{"compound": "SrCuSi4O10", "space_group": "P4/ncc", "method": "r2SCAN+U", "main component V_zz of the EFG tensor at Sr [×10²¹ V/m²]": -0.43, "asymmetry parameter of the electric field gradient at Sr": 0.00, "Sr NQCC (absolute value) [MHz]": 3.19, "maximum strontium nuclear quadrupole resonance (NQR) frequency [MHz]": 0.531, "main component V_zz of the EFG tensor at Cu [×10²¹ V/m²]": -8.05, "asymmetry parameter of the electric field gradient at Cu": 0.00}